Calculated properties

harmonic transition-state theory on r2SCAN+rVV10//rev-vdW-DF2 gives the reaction Rh(C2H4)2(Cp)* + H* → Rh(C2H4)2* + CpH* on Rh(111) (remark: the same calculation in rev-vdW-DF2 missed its lab check on barriers; only an estimate, as no saddle converged; the slab's lower magnetic state isn't used) a log10 of the forward rate constant in s⁻¹ at 200 °C, per site at unit coverages of 2.8, a log10 of the forward rate constant in s⁻¹ at 300 °C, per site at unit coverages of 4.6, a log10 of the forward rate constant in s⁻¹ at 400 °C, per site at unit coverages of 5.9 and a log10(k_rev/s⁻¹) at 300 °C, per site at unit coverages of -6.8.
harmonic transition-state theory on optB88-vdW//rev-vdW-DF2 predicts that the reaction HCOOH* → COOH* + H* on Mo(110) precovered with 2.7 CH2CHCH2 per nm² (1.12 nm² cell) (remark: the same calculation in rev-vdW-DF2 missed its lab check on clean surfaces' barriers) has a log10(k_f/s⁻¹) at 200 °C of 11.4, a log10(k_f/s⁻¹) at 300 °C of 11.8, a log10(k_f/s⁻¹) at 400 °C of 12.0 and a log10(k_rev/s⁻¹) at 300 °C, per site at unit coverages of 4.4.
harmonic transition-state theory on r2SCAN+rVV10//rev-vdW-DF2 predicts that the reaction AlH(N(CH3)3)* → Al(N(CH3)3)* + H* on Al-terminated Al3Ti(110) (remark: the same calculation in rev-vdW-DF2 missed its lab check on barriers; the saddle has no imaginary mode on a rigid slab) has a log10(k_f/s⁻¹) at 200 °C of 6.6, a log10(k_f/s⁻¹) at 300 °C of 7.7, a log10(k_f/s⁻¹) at 400 °C of 8.5 and a log10(k_rev/s⁻¹) at 300 °C, per site at unit coverages of 8.4.
harmonic transition-state theory on optB88-vdW//rev-vdW-DF2 predicts that the reaction Ru(C6H6)(tmm)* → Ru(CH2C(CH)CH2)(C6H6)* + H* on Ru(0001) (tmm: trimethylenemethane) (remark: the same calculation in rev-vdW-DF2 missed its lab check on barriers) has a log10(k_f/s⁻¹) at 200 °C of 7.0, a log10(k_f/s⁻¹) at 300 °C of 7.9, a log10(k_f/s⁻¹) at 400 °C of 8.6, a log10(k_rev/s⁻¹) at 300 °C, per site at unit coverages of -14.5 and a log10 of the probability of reaction per surface impingement from the gas at 300 °C of 0.0.
harmonic transition-state theory on r2SCAN+rVV10//rev-vdW-DF2 predicts that the reaction CH3N(CH2)CH2CN(CH3)CH3* → CH3N(CH)CH2CN(CH3)CH3* + H* on Co(0001) (remark: the same calculation in rev-vdW-DF2 missed its lab check on barriers) has a log10(k_f/s⁻¹) at 200 °C of 8.5, a log10(k_f/s⁻¹) at 300 °C of 9.2, a log10(k_f/s⁻¹) at 400 °C of 9.8 and a log10(k_rev/s⁻¹) at 300 °C, per site at unit coverages of 7.4.
harmonic transition-state theory on rev-vdW-DF2 gives loss of one H atom from adsorbed CH2OH to the surface, forming CHOH* and H*, on Si-terminated TiSi2 (C54) (111) (remark: this method missed its lab check on barriers) a log10(k_f/s⁻¹) at 200 °C of 5.3, a log10(k_f/s⁻¹) at 300 °C of 6.7, a log10(k_f/s⁻¹) at 400 °C of 7.6 and a log10(k_rev/s⁻¹) at 300 °C, per site at unit coverages of 9.9.
harmonic transition-state theory on r2SCAN+rVV10//rev-vdW-DF2 predicts that splitting of chemisorbed CH2CHCH2 into adsorbed CH2CHCH and a hydrogen adatom on Si-terminated NiSi2(111) (remark: the same calculation in rev-vdW-DF2 missed its lab check on barriers) has a log10(k_f/s⁻¹) at 200 °C of -0.9, a log10(k_f/s⁻¹) at 300 °C of 1.8, a log10(k_f/s⁻¹) at 400 °C of 3.6 and a log10(k_rev/s⁻¹) at 300 °C, per site at unit coverages of 0.7.
harmonic transition-state theory on optB88-vdW//rev-vdW-DF2 gives the reaction CCHCH2CCCHCHC* + O* → CCHCHCCCH2CC* + OH* on Ir(211) (remark: the same calculation in rev-vdW-DF2 missed its lab check on barriers) a log10 of the forward rate constant in s⁻¹ at 200 °C, per site at unit coverages of -6.7, a log10 of the forward rate constant in s⁻¹ at 300 °C, per site at unit coverages of -3.2, a log10 of the forward rate constant in s⁻¹ at 400 °C, per site at unit coverages of -0.8 and a log10(k_rev/s⁻¹) at 300 °C, per site at unit coverages of -2.8.